Simulation summary

Compound; Symmetry; Theory; Anisotropy constant K [MJ/m³]; Magnetic anisotropy energy (MAE) [meV per magnetic atom]
Co2PdPtSi2; P4mm; r2SCAN + spin-orbit coupling; -0.11; -0.025